r²SCAN gives AsLa2Se (#123) a Debye characteristic temperature from elastic data of 280.8 K.
HSE predicts that CuPd2V (#123) has a Debye characteristic temperature from elastic data of 365.7 K.
HSE gives CrW2 (C2/m) a Debye characteristic temperature from elastic data of 437.5 K.
GGA-PBEsol predicts that As2BaN (#12) has a Debye characteristic temperature from elastic data of 225.3 K.
GGA-PBEsol predicts that O5Rb2SSe (#1) has a Debye characteristic temperature from elastic data of 170.7 K.
GGA-PBEsol gives OSb2Sr2Zn2 (#194) a Debye characteristic temperature from elastic data of 278.3 K.
GGA-PBEsol gives Se5Sn2 (#12) a Debye characteristic temperature from elastic data of 154.1 K.
GGA-PBEsol gives Ag2InTa (#99) a Debye characteristic temperature from elastic data of 254.7 K.
GGA-PBEsol predicts that Rb2S4SnTh (#10) has a Debye characteristic temperature from elastic data of 235.7 K.
LDA predicts that BiGaO2S (#99) has a Debye characteristic temperature from elastic data of 337.3 K.
GGA-PBEsol gives CaMo2O4 (#141) a Debye characteristic temperature from elastic data of 395.0 K.
GGA-PBEsol gives Ba2OS3Sn (#71) a Debye characteristic temperature from elastic data of 282.8 K.
HISS predicts that AgCuF6 (R-3) has a Debye characteristic temperature from elastic data of 381.2 K.
LDA predicts that Ge2N8PbSi3 (#166) has a Debye characteristic temperature from elastic data of 807.5 K.
GGA-PBEsol gives In3Ga2AsBi4 (Imm2) a Debye characteristic temperature from elastic data of 160.4 K.
GGA-PBEsol predicts that As2Bi2CdHg (#6) has a Debye characteristic temperature from elastic data of 152.0 K.